compound  symmetry  system  functional  remark  result
wurtzite zinc oxide  -  V_{Zn}–F_{O} pair, most stable configuration of each charge state  HSEsol  not checked against measurements  relaxation volume (charge -1, Fermi level at the valence band top) 2.9 Å³; relaxation volume (charge -1, Fermi level at the conduction band bottom) 0.6 Å³; slope of the formation energy with tensile biaxial strain in the (001) plane (charge -1, Fermi level at the valence band top) -40 meV/%; slope of the formation energy with tensile strain under uniaxial stress along [100] (charge -1, Fermi level at the valence band top, minimum over orientations) -14 meV/%; slope of the formation energy with tensile strain under uniaxial stress along [100] (charge -1, Fermi level at the valence band top, maximum over orientations) -5 meV/%
diamond cubic silicon  Fd-3m  V_{Si}–Pt_{Si} pair, most stable configuration of each charge state  DD-r2SCAN  -  relaxation volume (charge -2, Fermi level at the valence band top) -40.4 Å³; relaxation volume (charge -2, Fermi level at the conduction band bottom) -34.9 Å³; slope of the formation energy with tensile biaxial strain in the (001) plane (charge -2, Fermi level at the valence band top) 315 meV/%; slope of the formation energy with tensile strain under uniaxial stress along [110] (charge -2, Fermi level at the valence band top, minimum over orientations) 70 meV/%; slope of the formation energy with tensile strain under uniaxial stress along [110] (charge -2, Fermi level at the valence band top, maximum over orientations) 225 meV/%
monoclinic HfO2  P21/c  interstitial Ta, in the lowest form on its migration path  HSE06 hybrid DFT  a rival form or path lies close; not checked against measurements  relaxation volume (charge +2, Fermi level at the valence band top) 14.9 Å³; relaxation volume (charge +2, Fermi level at the conduction band bottom) 15.0 Å³
4H-silicon carbide  P63mc  V_{Si}–Sb_{Si} pair, ground-state configuration along the migration path  HSE06 hybrid DFT  a rival form or path lies close; not checked against measurements  relaxation volume (charge -2, Fermi level at the valence band top) 11.9 Å³; relaxation volume (charge -2, Fermi level at the conduction band bottom) 11.1 Å³
zinc-blende aluminum arsenide  -  H_{i}–V_{As} pair, most stable configuration of each charge state  HSE06 hybrid DFT  not checked against measurements  relaxation volume (charge 0) -17.6 Å³; slope of the formation energy with tensile biaxial strain in the (001) plane (charge 0, minimum over orientations) 7 meV/%; slope of the formation energy with tensile biaxial strain in the (001) plane (charge 0, maximum over orientations) 248 meV/%; slope of the formation energy with tensile strain under uniaxial stress along [110] (charge 0, minimum over orientations) 4 meV/%; slope of the formation energy with tensile strain under uniaxial stress along [110] (charge 0, maximum over orientations) 131 meV/%
zinc-blende Si0.5Ge0.5  -  point defect Co_{Si}, ordered alloy, lowest-energy configuration for each charge state  DD-r2SCAN  not checked against measurements  relaxation volume (charge -2, Fermi level at the valence band top) 0.8 Å³; relaxation volume (charge -2, Fermi level at the conduction band bottom) 6.1 Å³; slope of the formation energy with tensile biaxial strain in the (001) plane (charge -2, Fermi level at the valence band top) -5 meV/%; slope of the formation energy with tensile strain under uniaxial stress along [110] (charge -2, Fermi level at the valence band top) -3 meV/%
Pt  Fm-3m  interstitial F, in the lowest form on its migration path  RPBE  the same calculation in PBEsol missed its lab check  relaxation volume 17.7 Å³
carbon  Fd-3m  V_{C}–As_{C} pair, most stable configuration of each charge state  DD-r2SCAN  -  relaxation volume (charge -1, Fermi level at the valence band top) 4.9 Å³; relaxation volume (charge -1, Fermi level at the conduction band bottom) 4.1 Å³; slope of the formation energy with tensile biaxial strain in the (001) plane (charge -1, Fermi level at the valence band top) -258 meV/%; slope of the formation energy with tensile strain under uniaxial stress along [110] (charge -1, Fermi level at the valence band top, minimum over orientations) -305 meV/%; slope of the formation energy with tensile strain under uniaxial stress along [110] (charge -1, Fermi level at the valence band top, maximum over orientations) 50 meV/%